Relaxed structures from a DFT study of As on Al's site near the interface of Al2O3 on cation-terminated In0.5Ga0.5As(001)

They can include metastable forms and reference structures, such as a clean host or a free molecule. Learned potentials proposed many of the starting structures, and made any amorphous part.

A periodic cell (Al57As49Ga28H2In28O98), relaxed in r2SCAN:
262
Lattice="11.849 0 0 0 11.7451 0 0.4268 0.5867 31.418" pbc="T T T"
In 6.536 5.544 0.029
In 0.445 0.041 0.11
Ga 9.124 3.102 0.129
O 7.891 10.522 0.081
Ga 2.696 3.201 0.306
In 11.384 6.63 0.327
In 6.15 11.744 0.41
Ga 2.953 9.139 0.841
Ga 8.986 9.248 0.872
As 4.4 4.686 1.531
As 7.651 1.762 1.637
As 10.275 4.684 1.689
As 7.548 7.424 1.738
As 1.576 7.447 1.813
As 1.675 1.599 1.883
As 10.553 10.734 1.924
As 4.456 10.599 1.996
In 0.079 3.202 3.147
In 5.951 3.225 3.089
Ga 9.028 0.348 3.239
Ga 3.129 6.06 3.189
Ga 8.898 6.047 3.259
In 6.03 8.938 3.284
In 0.124 9.082 3.339
Ga 3.036 0.308 3.417
As 1.718 4.629 4.64
As 7.654 10.525 4.628
As 4.487 1.773 4.727
As 10.32 1.83 4.716
As 7.536 4.607 4.697
As 4.354 7.58 4.723
As 10.318 7.552 4.676
As 1.713 10.524 4.811
In 6.067 0.237 6.149
In 0.124 6.122 6.127
Ga 8.99 9.071 6.132
In 11.914 0.31 6.163
Ga 3.071 3.213 6.16
Ga 8.945 3.223 6.193
In 6 6.132 6.168
Ga 3.06 9.068 6.241
As 7.616 1.733 7.647
As 1.693 1.763 7.619
As 4.408 4.679 7.637
As 10.347 4.688 7.614
As 1.676 7.601 7.647
As 7.606 7.635 7.604
As 4.446 10.557 7.64
As 10.331 10.551 7.606
Ga 3.063 0.296 9.079
Ga 8.993 0.274 9.098
In 6.022 3.227 9.105
In 11.94 3.224 9.103
Ga 3.058 6.15 9.094
Ga 8.994 6.18 9.06
In 6.027 9.091 9.118
In 11.924 9.098 9.092
As 7.631 4.734 10.534
As 1.672 10.589 10.529
As 10.354 1.743 10.566
As 4.412 1.77 10.552
As 1.673 4.73 10.552
As 4.429 7.597 10.56
As 10.345 7.617 10.56
As 7.628 10.566 10.564
Ga 3.022 9.084 11.948
In 6.064 0.347 12.011
Ga 3.044 3.268 11.984
Ga 9.003 3.275 11.989
Ga 8.98 9.082 12.019
In 11.956 0.295 12.068
In 6.065 6.184 12.07
In 11.954 6.186 12.07
As 4.405 10.56 13.329
As 1.666 1.875 13.469
As 7.638 1.869 13.462
As 4.424 4.7 13.468
As 10.374 4.687 13.518
As 1.675 7.704 13.517
As 10.33 10.533 13.48
As 7.665 7.645 13.56
Ga 3.09 0.331 14.724
Ga 9.01 0.361 14.856
Ga 3.063 6.187 14.897
In 6.013 9.223 14.875
In 5.979 3.244 14.996
Ga 9.049 6.13 15.033
In 11.948 3.285 15.097
In 11.831 9.053 15.053
As 1.626 10.775 16.185
As 4.495 1.532 16.318
As 4.499 7.65 16.322
As 7.486 10.857 16.279
As 10.378 1.648 16.468
As 7.669 4.613 16.472
As 1.775 4.803 16.459
As 10.41 7.499 16.653
Ga 2.935 9.148 17.395
Ga 8.805 9.2 17.445
Ga 3.059 2.993 17.594
In 6.439 6.543 17.684
In 0.438 0.557 17.993
Ga 8.9 2.916 17.966
O 1.55 8.126 18.137
In 6.108 0.495 18.267
In 0.545 6.291 18.309
O 7.394 8.267 18.293
O 1.604 2.215 18.54
O 7.877 1.59 18.898
O 4.341 3.441 18.873
H 9.669 3.787 18.987
O 2.874 10.141 19.07
O 8.813 10.229 19.088
O 3.367 6.17 19.392
O 4.423 0.833 19.631
O 6.064 5.944 19.635
Al 1.404 9.113 19.577
O 5.788 10.354 19.623
O 0.676 4.696 19.715
Al 4.571 4.972 19.691
Al 7.272 9.377 19.687
O 11.557 9.423 19.828
O 11.708 11.848 19.933
Al 1.135 3.039 20.041
Al 10.252 10.693 20.112
Al 4.116 10.899 20.126
O 11.778 7.036 20.401
Al 4.399 2.449 20.56
Al 8.082 1.598 20.701
O 6.36 2.475 20.908
O 11.495 2.579 20.866
Al 3.13 6.911 20.908
O 2.322 8.435 20.932
O 9.634 0.533 21.096
O 2.557 2.988 21.061
O 7.314 8.285 21.095
Al 0.432 5.602 21.215
Al 6.371 6.752 21.213
O 4.589 4.224 21.289
Al 11.043 8.376 21.336
O 9.669 9.593 21.409
O 8.738 3.125 21.504
Al 11.487 0.915 21.617
O 2.107 5.772 21.847
O 4.697 7.159 21.803
O 3.296 10.715 21.8
O 7.37 12.108 21.869
Al 7.094 3.841 21.966
O 4.364 1.401 22.15
Al 10.405 3.393 22.076
O 7.113 5.543 22.157
Al 3.057 4.271 22.333
O 11.018 5.015 22.27
O 1.308 0.934 22.365
Al 6.048 1.335 22.541
O 9.951 7.441 22.534
Al 8.554 8.59 22.456
O 0.398 9.094 22.486
Al 2.217 9.343 22.466
Al 2.974 0.492 22.732
Al 8.998 11.622 22.737
O 10.881 11.509 23.094
O 11.148 2.341 23.306
O 6.648 2.85 23.349
Al 4.266 6.934 23.532
O 4.077 5.169 23.575
O 3.028 8.2 23.64
O 8.489 10.137 23.563
O 1.762 3.736 23.651
Al 10.248 6.07 23.681
Al 1.131 2.047 23.797
O 7.475 7.939 23.782
Al 11.819 10.217 23.797
O 8.902 1.244 23.939
O 1.781 10.343 24.068
O 9.157 4.737 24.176
O 6.21 0.627 24.339
O 2.853 1.27 24.338
O 11.993 6.248 24.421
Al 7.413 1.908 24.565
Al 10.453 1.501 24.841
Al 1.333 5.002 24.848
Al 7.817 9.287 24.912
As 7.016 6.368 24.989
O 5.273 7.205 24.981
O 6.255 4.832 25.132
Al 2.442 9.062 25.094
O 0.364 1.275 25.217
O 11.096 9.424 25.201
Al 4.462 4.8 25.295
O 9.795 7.108 25.261
O 6.192 9.742 25.484
O 2.807 5.61 25.595
Al 11.572 7.603 25.606
Al 8.942 3.955 25.697
Al 6.034 11.451 25.804
Al 3.609 1.514 25.898
O 10.444 3.082 25.895
O 4.4 3.109 26.011
O 7.899 2.556 26.085
O 1.356 8.174 26.148
O 9.78 12.083 26.222
O 3.603 9.139 26.361
O 1.055 4.217 26.451
Al 5.265 8.551 26.531
O 8.632 9.47 26.502
Al 10.345 10.345 26.616
O 4.58 11.946 26.575
Al 0.76 0.923 26.863
Al 9.53 6.551 26.91
O 11.274 6.588 27.11
O 6.627 7.38 27.102
O 12.123 11.048 27.087
O 2.375 1.461 27.186
Al 11.514 3.513 27.226
O 8.895 4.93 27.193
O 4.529 5.324 27.174
O 6.978 12.07 27.196
Al 8.544 1.204 27.326
Al 2.595 5.027 27.304
Al 2.532 8.116 27.591
Al 4.893 3.637 27.771
Al 7.723 8.692 27.905
O 11.615 1.917 27.962
Al 5.705 6.219 28.156
O 1.944 6.462 28.186
O 4.255 7.662 28.156
O 10.762 9.392 28.214
O 6.02 9.511 28.151
O 8.934 7.364 28.317
Al 5.419 12.139 28.334
O 3.121 3.731 28.41
O 6.425 4.526 28.446
O 4.961 2.088 28.537
O 8.96 2.578 28.537
Al 12.114 6.145 28.548
Al 8.153 4.141 28.684
Al 12.138 10.356 28.681
Al 3.092 1.903 28.822
O 11.784 4.414 28.786
O 1.885 9.464 28.757
O 9.228 11.956 28.799
O 3.729 11.856 29.13
Al 10.525 1.346 29.274
Al 9.968 8.363 29.437
Al 5.209 8.518 29.381
O 8.342 9.363 29.444
Al 3.005 10.441 29.746
O 6.093 7.023 29.765
O 11.335 7.074 29.751
Al 8.086 11.045 29.751
O 11.688 11.682 29.795
O 6.485 11.822 29.791
O 1.731 2.024 30
Al 0.666 3.444 30.118
O 8.4 4.701 30.409
O 4.202 9.344 30.517
O 10.904 2.598 30.635
H 4.179 3.09 30.804
O 1.533 4.554 31.145
O 10.429 8.815 31.139
O 2.173 10.751 31.257

A periodic cell (Al57As49Ga28H2In28O98, charge +1, net moment 1 μB), relaxed in r2SCAN:
262
Lattice="11.849 0 0 0 11.7451 0 0.4268 0.5867 31.418" pbc="T T T"
In 6.541 5.628 0.141
In 0.532 0.102 0.196
Ga 9.168 3.089 0.175
O 7.873 10.633 0.197
In 11.363 6.654 0.338
Ga 2.726 3.366 0.372
In 6.109 0.099 0.508
Ga 2.933 9.173 0.938
Ga 8.96 9.309 0.953
As 4.285 4.891 1.612
As 7.634 1.85 1.704
As 10.256 4.727 1.719
As 7.497 7.57 1.845
As 1.698 1.715 1.911
As 1.501 7.51 1.878
As 10.543 10.829 1.937
As 4.424 10.662 2.073
In 5.886 3.374 3.059
In 0.052 3.266 3.19
Ga 8.993 0.409 3.274
Ga 2.992 6.104 3.294
Ga 8.856 6.133 3.281
In 6.008 9.036 3.394
In 0.073 9.164 3.37
Ga 3.013 0.384 3.463
As 4.476 1.864 4.739
As 7.507 4.665 4.715
As 10.289 7.613 4.716
As 7.639 10.608 4.713
As 10.299 1.875 4.75
As 1.637 4.664 4.754
As 4.301 7.634 4.769
As 1.688 10.581 4.844
In 6.028 0.319 6.176
In 11.883 0.348 6.188
Ga 3.044 3.243 6.2
Ga 8.908 3.266 6.205
In 5.959 6.176 6.18
In 11.904 6.175 6.188
Ga 8.957 9.109 6.171
Ga 3.027 9.11 6.272
As 7.577 7.651 7.636
As 10.314 10.576 7.641
As 1.674 1.776 7.657
As 7.597 1.771 7.685
As 4.39 4.705 7.669
As 10.298 4.714 7.657
As 1.649 7.63 7.684
As 4.421 10.598 7.661
Ga 3.035 0.3 9.101
Ga 8.965 0.286 9.107
In 5.996 3.247 9.124
In 11.908 3.237 9.103
Ga 3.027 6.16 9.105
Ga 8.947 6.186 9.09
In 5.992 9.11 9.116
In 11.894 9.11 9.112
As 10.338 1.741 10.58
As 4.399 1.764 10.571
As 1.653 4.719 10.567
As 7.609 4.724 10.576
As 4.408 7.599 10.569
As 10.322 7.613 10.581
As 1.653 10.578 10.559
As 7.609 10.557 10.577
In 6.045 0.327 12.009
Ga 3.022 3.244 11.978
Ga 8.986 3.247 11.995
Ga 2.996 9.058 11.951
Ga 8.95 9.062 12.017
In 11.923 0.275 12.062
In 6.03 6.176 12.063
In 11.927 6.166 12.064
As 4.398 10.517 13.33
As 1.659 1.827 13.466
As 7.635 1.823 13.477
As 10.364 4.65 13.528
As 4.407 4.67 13.464
As 1.664 7.656 13.533
As 10.299 10.505 13.488
As 7.649 7.604 13.569
Ga 3.073 12.015 14.703
Ga 8.992 0.312 14.874
Ga 3.049 6.126 14.891
In 5.985 9.161 14.862
In 5.97 3.21 14.957
Ga 9.006 6.06 15.011
In 11.802 9.007 15.015
In 11.945 3.227 15.064
As 1.619 10.689 16.169
As 4.502 1.483 16.273
As 4.503 7.567 16.33
As 7.461 10.773 16.294
As 10.394 1.594 16.467
As 7.659 4.528 16.487
As 1.779 4.715 16.454
As 10.359 7.45 16.624
Ga 2.903 9.036 17.355
Ga 8.757 9.113 17.458
Ga 3.082 2.912 17.566
In 6.436 6.453 17.693
In 0.459 0.488 17.951
Ga 8.918 2.838 17.957
O 1.55 7.964 18.133
In 6.086 0.442 18.208
In 0.412 6.192 18.181
O 7.379 8.161 18.369
O 1.667 2.103 18.558
O 7.917 1.474 18.862
O 4.378 3.283 18.893
H 9.661 3.723 18.998
O 2.824 10.011 19.046
O 8.784 10.144 19.115
O 3.554 6.017 19.381
O 4.333 0.67 19.542
Al 1.373 8.995 19.526
O 0.748 4.608 19.662
Al 4.703 4.787 19.694
O 6.225 5.747 19.729
Al 7.239 9.319 19.71
O 5.728 10.207 19.702
O 11.52 9.316 19.806
O 11.746 11.727 19.907
Al 1.201 2.955 20.019
Al 10.248 10.634 20.069
Al 4.054 10.764 20.103
O 11.762 6.941 20.418
Al 4.395 2.208 20.508
Al 8.097 1.407 20.665
O 6.323 2.084 20.799
O 11.539 2.474 20.818
Al 3.149 6.824 20.809
O 2.279 8.308 20.896
O 2.662 2.963 21.046
O 9.667 0.464 21.063
Al 0.504 5.502 21.131
O 7.309 8.19 21.149
Al 6.311 6.72 21.197
O 4.892 3.997 21.299
Al 11.061 8.332 21.296
O 8.615 3.054 21.439
O 9.659 9.581 21.435
Al 11.517 0.79 21.559
Al 6.738 3.577 21.765
O 2.181 5.677 21.806
O 4.67 7.069 21.782
O 3.209 10.604 21.777
O 7.437 11.843 21.841
Al 10.354 3.246 21.917
O 4.35 1.166 22.107
O 11.041 4.882 22.166
O 7.007 5.406 22.289
O 1.301 0.927 22.363
Al 3.086 4.148 22.368
Al 8.572 8.521 22.428
Al 2.175 9.239 22.425
Al 6.038 0.998 22.49
O 9.941 7.369 22.461
O 0.371 9.001 22.509
Al 9.064 11.371 22.721
Al 2.925 12.11 22.794
O 10.938 11.4 23
O 6.582 2.634 23.228
O 11.057 2.365 23.295
Al 10.437 5.998 23.417
O 4.16 5.003 23.511
Al 4.077 6.789 23.474
O 1.684 3.76 23.587
O 2.901 8.086 23.594
O 8.535 9.825 23.652
Al 1.102 2.056 23.777
O 7.517 7.493 23.767
Al 11.851 10.172 23.81
O 8.944 1.037 23.887
As 7.471 5.792 23.952
O 9.021 5.106 24.055
O 1.812 10.296 24.059
O 2.846 1.317 24.32
O 6.258 12.127 24.254
Al 7.426 1.703 24.408
O 11.84 6.275 24.47
Al 1.303 5.022 24.815
Al 10.386 1.579 24.869
O 5.088 6.949 24.852
O 6.6 4.912 25.052
Al 2.431 8.958 25.096
O 12.154 1.364 25.208
Al 8.172 8.914 25.151
O 11.051 9.47 25.218
Al 4.633 5.016 25.28
O 6.379 9.515 25.388
O 2.794 5.658 25.464
O 9.416 7.497 25.491
Al 11.449 7.694 25.711
Al 6.1 11.236 25.783
Al 3.735 1.567 25.86
O 7.764 2.35 25.92
O 4.516 3.224 25.924
O 10.341 3.256 25.9
Al 5.35 8.226 26.046
O 1.285 8.21 26.181
O 3.698 8.866 26.285
O 9.796 12.165 26.286
O 1.067 4.219 26.375
O 4.623 11.878 26.435
Al 8.739 3.641 26.453
O 8.64 9.672 26.692
Al 10.355 10.425 26.687
Al 0.821 0.958 26.818
O 2.436 1.498 27.107
O 4.57 5.427 27.086
O 11.099 6.558 27.08
Al 9.33 6.7 27.069
O 6.585 7.501 27.13
O 12.169 11.086 27.054
Al 11.555 3.545 27.202
Al 2.614 5.056 27.203
O 6.989 11.928 27.205
O 8.588 5.148 27.276
Al 8.473 1.129 27.361
Al 4.886 3.692 27.746
Al 2.612 8.083 27.651
O 11.62 1.934 27.9
O 8.629 2.825 28.098
O 1.884 6.45 28.063
Al 7.618 8.891 28.072
Al 5.628 6.371 28.248
O 10.84 9.42 28.208
O 3.141 3.775 28.318
O 4.957 2.06 28.36
O 4.18 7.609 28.443
O 6.012 9.746 28.434
Al 5.457 12.052 28.35
Al 12.06 6.189 28.511
O 8.846 7.519 28.488
O 6.254 4.631 28.604
Al 0.416 10.327 28.628
O 11.796 4.442 28.742
O 1.995 9.484 28.737
Al 3.128 1.916 28.769
Al 7.968 4.298 28.827
O 9.251 12.264 28.946
O 3.749 11.869 29.113
Al 10.813 1.239 29.343
Al 9.971 8.503 29.501
Al 5.204 8.6 29.492
O 8.47 9.625 29.474
O 11.384 7.189 29.72
O 6.217 7.182 29.803
Al 3.049 10.476 29.815
O 11.853 11.615 29.784
O 6.545 12.075 29.844
O 1.742 2.055 29.919
Al 8.117 11.253 29.876
Al 0.711 3.492 30.105
O 8.585 4.64 30.39
O 10.969 2.585 30.586
O 4.205 9.405 30.649
H 4.148 3.215 30.816
O 1.54 4.621 31.119
O 10.4 8.847 31.215
O 2.19 10.797 31.301

A periodic cell (Al57As49Ga28H2In28O98, charge -1, net moment 1 μB), relaxed in r2SCAN:
262
Lattice="11.849 0 0 0 11.7451 0 0.4268 0.5867 31.418" pbc="T T T"
In 0.521 0.063 0.059
Ga 9.304 3.048 0.246
In 6.252 0.073 0.353
Ga 2.761 3.3 0.407
In 11.427 6.61 0.435
Ga 3.037 9.13 0.755
Ga 8.977 9.227 0.764
As 4.364 4.859 1.548
As 7.699 1.788 1.691
As 7.542 7.425 1.672
As 10.333 4.68 1.805
As 1.609 7.522 1.836
As 10.508 10.781 1.839
As 1.709 1.6 1.875
As 4.519 10.628 1.927
In 5.923 3.321 3.009
In 0.133 3.179 3.2
Ga 3.071 6.076 3.24
Ga 8.86 6.093 3.243
In 6.084 8.954 3.219
Ga 9.029 0.34 3.26
In 0.081 9.154 3.279
Ga 3.07 0.283 3.377
As 4.488 1.812 4.685
As 10.324 1.825 4.743
As 1.691 4.649 4.723
As 7.52 4.625 4.695
As 4.369 7.629 4.707
As 10.31 7.593 4.667
As 7.641 10.539 4.661
As 1.707 10.536 4.794
In 6.044 0.275 6.125
In 11.922 6.149 6.14
In 5.979 6.155 6.148
Ga 8.979 9.083 6.136
In 11.919 0.307 6.168
Ga 3.076 3.214 6.166
Ga 8.927 3.235 6.183
Ga 3.055 9.076 6.22
As 1.689 1.766 7.641
As 10.309 4.704 7.638
As 7.591 7.635 7.62
As 4.423 10.584 7.638
As 10.324 10.557 7.629
As 7.597 1.743 7.659
As 4.404 4.692 7.652
As 1.664 7.612 7.652
Ga 3.044 0.295 9.093
Ga 8.972 0.279 9.098
In 6.007 3.233 9.11
In 11.916 3.23 9.093
Ga 3.033 6.152 9.093
Ga 8.956 6.179 9.083
In 5.998 9.101 9.098
In 11.91 9.094 9.098
As 10.331 1.75 10.582
As 4.392 1.775 10.574
As 1.645 4.73 10.566
As 7.604 4.726 10.576
As 4.402 7.608 10.57
As 10.321 7.619 10.583
As 1.648 10.585 10.559
As 7.599 10.564 10.574
In 6.035 0.338 12.02
Ga 3.01 3.263 11.992
Ga 8.979 3.261 12.015
Ga 2.991 9.075 11.969
Ga 8.944 9.078 12.025
In 11.919 0.288 12.076
In 6.021 6.183 12.073
In 11.92 6.176 12.083
As 4.372 10.554 13.358
As 7.613 1.844 13.497
As 1.632 1.864 13.488
As 4.383 4.699 13.487
As 10.285 10.528 13.504
As 10.346 4.677 13.556
As 7.629 7.632 13.578
As 1.64 7.688 13.553
Ga 3.046 0.319 14.746
Ga 8.973 0.337 14.903
Ga 3.02 6.162 14.929
In 5.972 9.199 14.887
In 5.942 3.234 14.991
Ga 8.991 6.106 15.049
In 11.923 3.266 15.12
In 11.78 9.039 15.064
As 1.56 10.769 16.207
As 4.467 1.524 16.33
As 7.444 10.81 16.328
As 4.46 7.635 16.355
As 10.344 1.636 16.512
As 7.612 4.592 16.504
As 1.739 4.78 16.507
As 10.336 7.49 16.677
Ga 2.863 9.121 17.388
Ga 8.733 9.162 17.535
Ga 3.043 2.97 17.623
In 6.385 6.519 17.728
Ga 8.849 2.894 17.996
In 0.386 0.54 18.054
O 1.483 8.076 18.138
In 6.066 0.466 18.269
In 0.41 6.265 18.303
O 7.358 8.206 18.432
O 1.596 2.181 18.577
O 7.839 1.553 18.928
O 4.323 3.389 18.937
H 9.601 3.792 19.011
O 2.783 10.121 19.061
O 8.732 10.209 19.172
O 3.43 6.129 19.403
Al 1.306 9.096 19.545
O 4.36 0.781 19.611
O 0.666 4.694 19.744
O 6.104 5.844 19.706
O 5.705 10.283 19.682
Al 4.584 4.905 19.752
Al 7.208 9.359 19.791
O 11.444 9.377 19.818
O 11.662 11.799 20.002
Al 1.126 3.033 20.053
Al 4.037 10.861 20.121
Al 10.183 10.692 20.168
O 11.707 6.999 20.441
Al 4.35 2.355 20.582
Al 8.034 1.519 20.735
O 11.443 2.562 20.783
O 6.293 2.349 20.915
Al 3.087 6.907 20.871
O 2.232 8.405 20.889
O 9.572 0.506 21.145
O 2.569 3.016 21.068
Al 6.316 6.736 21.231
O 7.257 8.26 21.233
Al 0.412 5.581 21.25
Al 10.983 8.367 21.338
O 4.679 4.168 21.38
O 8.632 3.122 21.478
O 9.599 9.605 21.498
Al 11.408 0.931 21.676
O 2.111 5.756 21.836
O 4.652 7.137 21.8
O 3.211 10.694 21.767
Al 6.905 3.774 21.89
O 7.304 12.004 21.884
Al 10.339 3.36 21.963
O 4.31 1.314 22.154
O 7.098 5.519 22.207
O 10.976 4.966 22.311
O 1.259 0.946 22.359
Al 3.05 4.25 22.379
Al 2.116 9.355 22.399
O 9.924 7.402 22.525
Al 8.538 8.535 22.549
O 0.316 9.113 22.477
Al 5.995 1.258 22.581
Al 2.897 0.434 22.785
Al 8.898 11.486 22.807
O 11.06 2.264 23.173
O 10.776 11.479 23.163
O 6.589 2.867 23.367
Al 4.113 6.96 23.505
O 2.889 8.22 23.548
O 1.703 3.755 23.618
O 3.977 5.188 23.652
Al 10.343 6.112 23.697
O 8.35 9.94 23.681
Al 1.099 2.06 23.794
Al 11.771 10.224 23.824
O 8.789 1.183 23.925
O 7.633 7.575 24.001
O 1.74 10.424 23.978
O 8.901 4.921 24.133
O 6.147 0.618 24.311
O 2.818 1.351 24.325
As 7.286 5.831 24.333
O 12.068 6.281 24.381
Al 7.349 1.899 24.608
Al 10.379 1.47 24.775
Al 1.328 4.986 24.862
O 4.901 7.083 25.028
Al 2.409 9.144 25.015
Al 7.771 9.057 25.149
O 12.154 1.294 25.174
O 11.117 9.425 25.242
O 9.906 7.035 25.256
Al 4.363 5.136 25.428
O 6.131 9.694 25.427
O 10.328 3.102 25.639
Al 11.612 7.631 25.66
Al 5.93 11.393 25.749
O 2.701 5.546 25.846
Al 3.642 1.7 25.856
O 4.492 3.296 25.899
Al 8.849 4.02 25.859
O 7.801 2.617 26.107
O 1.405 8.211 26.101
O 3.612 9.348 26.168
O 9.76 12.07 26.153
O 0.84 4.14 26.331
O 7.914 5.607 26.259
Al 5.118 8.375 26.287
O 4.561 12.091 26.512
O 8.715 9.486 26.593
Al 10.365 10.366 26.693
Al 0.738 1.045 26.847
Al 9.564 6.384 26.899
O 6.733 7.743 26.895
O 5.165 5.433 26.978
O 2.367 1.634 27.129
O 11.325 6.646 27.149
O 12.094 11.153 27.117
O 6.943 12.02 27.089
Al 11.246 3.597 27.183
Al 8.539 1.014 27.331
O 9.675 4.57 27.514
Al 2.153 4.91 27.452
Al 2.555 8.223 27.55
Al 5.05 3.795 27.692
Al 6.626 6.098 27.715
O 11.496 1.986 27.894
O 4.291 8.001 27.958
Al 7.845 8.671 28.005
O 1.949 6.582 28.218
O 10.929 9.275 28.215
Al 5.474 0.531 28.294
O 3.273 3.9 28.313
O 8.93 7.207 28.283
O 4.995 2.216 28.423
O 6.824 4.395 28.41
O 8.978 2.28 28.598
Al 12.136 6.237 28.617
O 12.225 4.455 28.685
O 1.948 9.561 28.696
O 6.448 9.726 28.664
Al 12.191 10.386 28.684
O 9.231 11.674 28.679
Al 3.174 2.011 28.753
Al 8.457 3.92 28.821
O 3.822 11.923 29.065
Al 10.474 1.249 29.223
Al 5.346 8.46 29.273
O 6.322 6.966 29.396
Al 10.1 8.28 29.478
O 8.613 9.212 29.542
Al 7.874 10.823 29.611
Al 3.142 10.466 29.669
O 6.588 12.118 29.719
O 11.704 11.709 29.781
O 1.817 2.058 29.911
O 11.243 6.898 29.882
Al 0.755 3.45 30.124
O 8.742 4.563 30.415
O 4.265 9.271 30.438
O 10.996 2.599 30.586
H 4.184 3.168 30.841
O 1.553 4.544 31.221
In 7.03 6.017 31.206
O 10.629 8.841 31.172
O 2.284 10.792 31.173
O 8.181 10.969 31.384
